Computed values

formula, space group, system, functional, remark, "lowest principal value of the force dipole tensor at defect charge q = -1, Fermi level at the top of the valence band (positive when it dilates the crystal) [eV]", "P2 (principal elastic dipole components ordered P1 ≤ P2 ≤ P3, positive = expansive), q = -1, EF = E_VBM [eV]", "elastic dipole tensor, max. principal value (q = -1, EF at VBM, > 0 for expansion) [eV]"
3C-SiC, F-43m, "Zn on Si's site, in its lowest form at each charge", DD-r²SCAN, not checked against measurements, 3.4, 10.3, 10.3